Within r²SCAN on r²SCAN+rVV10 geometries, a C atom (bonded to 3 H and N; one of 2 alike) of intact adsorbed 1,3-dimethylimidazol-2-ylidene on clean Mo(110) (coverage 0.89 per nm²) is found to have a ground-state q_Bader(C) of 0.34 e, a Bader atomic charge q(C) in the core-hole final state, hole charge counted of -0.79 e and an extra electrons in the adsorbate's Bader volumes with the core hole relative to the ground state (overestimate of charge transfer) of 0.63.
A C atom (bonded to 3 F and C; C-F 1.33 to 1.37 Å, C-C 1.50 Å) of intact adsorbed hexafluoroacetylacetone (enol) on clean Ru(0001) (coverage 0.99 per nm²) was studied in r²SCAN on r²SCAN+rVV10 geometries, where its ground-state q_Bader(C) equals 1.81 e, its Bader atomic charge q(C) in the core-hole final state, hole charge counted equals 0.78 e and its extra electrons in the adsorbate's Bader volumes with the core hole relative to the ground state (overestimate of charge transfer) equals 0.66.
Within r²SCAN on r²SCAN+rVV10 geometries, a C atom (bonded to 3 H and Al; one of 2 alike) of intact adsorbed AlHMe2 on a-Al₂O₃ (7.2 OH/nm²) (coverage 0.90 per nm²) (remark: one small patch, and a learned potential made the glass; the surface is metastable, as it has a lower form; a bond of the surface opens) is found to have a ground-state q_Bader(C) of -0.70 e, a Bader atomic charge q(C) in the core-hole final state, hole charge counted of -1.35 e, an extra electrons in the adsorbate's Bader volumes with the core hole relative to the ground state (overestimate of charge transfer) of 0.08 and a full span of initial-state C 1s XPS shifts within the set of like atoms (highest − lowest) of 0.22 eV.
A C atom (in C4F5; bonded to 2 C and F) of reacted hexafluorobutadiene (split into C4F5 (on Si) and F (on Si)) on Si(100)-(2×1) with the dangling bond of every dimer atom saturated by one H (coverage 0.85 per nm²) was studied in r²SCAN on r²SCAN+rVV10 geometries (remark: other products may be lower), where its ground-state q_Bader(C) equals 0.78 e, its Bader atomic charge q(C) in the core-hole final state, hole charge counted equals -0.54 e and its extra electrons in the adsorbate's Bader volumes with the core hole relative to the ground state (overestimate of charge transfer) equals 0.18.
A C atom (bonded to H, N and 2 C; one of 2 alike) of gaseous di-sec-butylamine (HNsBu2) (isolated molecule) was studied in r²SCAN on r²SCAN+rVV10 geometries, where its ground-state q_Bader(C) equals 0.39 e and its Bader atomic charge q(C) in the core-hole final state, hole charge counted equals -0.72 e.
A C atom (in C8H18MoN2; bonded to 3 H and C; one of 6 alike) of the adsorbed product of the step O-H* + O-Mo(NtBu)2(NMe2)* → (O)2Mo(NtBu)2* + HNMe2 (earlier: Mo(NtBu)2(NMe2)2 binds at O-H and loses NMe2 as HNMe2) on a-SiO₂ (4.1 OH/nm²) (coverage 0.69 per nm²) was studied in r²SCAN on r²SCAN+rVV10 geometries (remark: one small patch, and a learned potential made the glass; the surface is metastable, as it has a lower form; the product may have lower forms), where its ground-state q_Bader(C) equals 0.05 e, its Bader atomic charge q(C) in the core-hole final state, hole charge counted equals -1.11 e, its extra electrons in the adsorbate's Bader volumes with the core hole relative to the ground state (overestimate of charge transfer) equals 0.10 and its full span of initial-state C 1s XPS shifts within the set of like atoms (highest − lowest) equals 0.60 eV.
A C atom (bonded to 3 H and N; one of 2 alike) of intact adsorbed SiMe3(NMe2) on (1̄11)-oriented monoclinic HfO₂ after surface hydroxylation (2.3 × 10¹⁴ terminal and 2.3 × 10¹⁴ bridging OH groups/cm²) (coverage 0.76 per nm²) was studied in r²SCAN on r²SCAN+rVV10 geometries, where its ground-state q_Bader(C) equals 0.22 e, its Bader atomic charge q(C) in the core-hole final state, hole charge counted equals -0.82 e and its extra electrons in the adsorbate's Bader volumes with the core hole relative to the ground state (overestimate of charge transfer) equals 0.13.
A C atom (bonded to N and 3 C) of intact adsorbed tBuNH2 on bare RuAl(110) (coverage 1.00 per nm²) was studied in r²SCAN on r²SCAN+rVV10 geometries (remark: the hole is probably overscreened in this small cell), where its Bader atomic charge q(C) in the core-hole final state, hole charge counted equals -0.73 e and its extra electrons in the adsorbate's Bader volumes with the core hole relative to the ground state (overestimate of charge transfer) equals 0.38.
A C atom (bonded to 2 H and 2 C) of intact adsorbed (3-dimethylaminopropyl)dimethylindium on pristine am-InGaZnO₄ surface (coverage 0.86 per nm²) was studied in r²SCAN on r²SCAN+rVV10 geometries (remark: one small patch, and a learned potential made the glass; partly dissociated, with a bond stretched by over 18%; at best metastable, as a reacted form is lower), where its ground-state q_Bader(C) equals 0.05 e, its Bader atomic charge q(C) in the core-hole final state, hole charge counted equals -1.07 e and its extra electrons in the adsorbate's Bader volumes with the core hole relative to the ground state (overestimate of charge transfer) equals 0.18.
A C atom (bonded to 3 H and C; one of 4 alike) of gaseous tetraethoxysilane (Si(OEt)4) (isolated molecule) was studied in r²SCAN on r²SCAN+rVV10 geometries, where its ground-state q_Bader(C) equals -0.02 e and its Bader atomic charge q(C) in the core-hole final state, hole charge counted equals -1.10 e.
A C atom (in C3H7Cl2Si; bonded to 2 H, C and Si) of reacted Si(nPr)Cl3 (split into C3H7Cl2Si (on Cu) and Cl (on Cu)) on bare Cu(111) (coverage 1.14 per nm²) was studied in r²SCAN on r²SCAN+rVV10 geometries (remark: other products may be lower), where its ground-state q_Bader(C) equals -0.68 e, its Bader atomic charge q(C) in the core-hole final state, hole charge counted equals -1.37 e and its extra electrons in the adsorbate's Bader volumes with the core hole relative to the ground state (overestimate of charge transfer) equals 0.62.
Within r²SCAN on r²SCAN+rVV10 geometries, a C atom (in C4H10Al; bonded to 2 H, C and Al, and to Ni of the surface) of reacted AlEt3 (split into C4H10Al (on Ni) and C2H5 (on Si)) on clean (010)-oriented NiSi surface (Pnma convention, b shorter than a and c) (coverage 0.89 per nm²) (remark: the thin slab distorts; the surface is metastable, as it has a lower form; other products may be lower) is found to have a ground-state q_Bader(C) of -0.61 e, a Bader atomic charge q(C) in the core-hole final state, hole charge counted of -1.26 e and an extra electrons in the adsorbate's Bader volumes with the core hole relative to the ground state (overestimate of charge transfer) of 0.57.
A C atom (in a molecule with no bond to the surface; bonded to 3 H and N; one of 3 alike) of intact adsorbed NMe3 on (111)-oriented TiN with O on every N site of the next growth layer and H attached to one of every three such O atoms (coverage 1.08 per nm²) was studied in r²SCAN on r²SCAN+rVV10 geometries (remark: an idealized termination), where its ground-state q_Bader(C) equals 0.31 e.
A C atom (bonded to 3 H and N) of intact adsorbed MeNH2 on clean (110)-oriented NiAl surface (coverage 1.08 per nm²) was studied in r²SCAN on r²SCAN+rVV10 geometries, where its ground-state q_Bader(C) equals 0.28 e, its Bader atomic charge q(C) in the core-hole final state, hole charge counted equals -0.83 e and its extra electrons in the adsorbate's Bader volumes with the core hole relative to the ground state (overestimate of charge transfer) equals 0.37.
Within r2SCAN meta-GGA, C on N's site at the I1 stacking fault on (0001) in AlN [P6₃mc] (charge -1) is found to have a Q_Bader(C), site nearest the fault plane of -3.08 e, a nearest-neighbour distance of C at the site closest to the fault plane of 1.893 angstrom, a Bader charge on C in the bulk-like region far from the fault of -3.09 e and a C nearest-neighbour distance far from the fault plane of 1.887 angstrom.
A C atom (bonded to O and 2 C, and to Ir of the surface; C-O 1.39 Å, C-C 1.49 to 1.53 Å, C-surface Ir 2.15 Å) of intact adsorbed hexafluoroacetylacetone (enol) on clean Ir(111) (coverage 0.98 per nm²) was studied in r²SCAN on r²SCAN+rVV10 geometries, where its ground-state q_Bader(C) equals 0.54 e, its Bader atomic charge q(C) in the core-hole final state, hole charge counted equals -0.45 e and its extra electrons in the adsorbate's Bader volumes with the core hole relative to the ground state (overestimate of charge transfer) equals 0.87.
An Al atom occupying a Si lattice site (Al_Si) in 4H-SiC [P6₃mc] (4H polytype, charge -1, on the Si site with 4 C at 1.89 to 1.90 Å, atom: C with 3 Si at 1.85 Å and 1 Al at 1.97 Å, 2.0 Å from the defect) was studied in r2SCAN meta-GGA, where its C Bader charge q (ground state) equals -2.79 e and its shift in the QTAIM atomic charge of C from its value in the defect-free crystal equals -0.06 e.
A C atom (bonded to 3 H and C; one of 2 alike) of intact adsorbed iPrOH on clean Rh(111) (coverage 1.01 per nm²) was studied in r²SCAN on r²SCAN+rVV10 geometries, where its ground-state q_Bader(C) equals 0.00 e, its Bader atomic charge q(C) in the core-hole final state, hole charge counted equals -1.11 e, its extra electrons in the adsorbate's Bader volumes with the core hole relative to the ground state (overestimate of charge transfer) equals 0.32 and its full span of initial-state C 1s XPS shifts within the set of like atoms (highest − lowest) equals 0.22 eV.
Within r²SCAN on r²SCAN+rVV10 geometries, a C atom (bonded to 2 C and O) of intact adsorbed acetylacetone (enol) on bare Al(111) (coverage 0.91 per nm²) is found to have a ground-state q_Bader(C) of 0.40 e, a Bader atomic charge q(C) in the core-hole final state, hole charge counted of -0.65 e and an extra electrons in the adsorbate's Bader volumes with the core hole relative to the ground state (overestimate of charge transfer) of 0.59.
A C atom (in C2H6ClSi; bonded to 3 H and Si; one of 2 alike) of the adsorbed product of the step N-H* + SiMe3Cl → N-SiMe2Cl* + CH4 on NH₂- and NH-covered beta-phase Si₃N₄(0001) (6.0 and 6.0 per nm², respectively) (coverage 0.67 per nm²) was studied in r²SCAN on r²SCAN+rVV10 geometries (remark: the product may have lower forms), where its ground-state q_Bader(C) equals -0.76 e, its Bader atomic charge q(C) in the core-hole final state, hole charge counted equals -1.40 e and its extra electrons in the adsorbate's Bader volumes with the core hole relative to the ground state (overestimate of charge transfer) equals 0.11.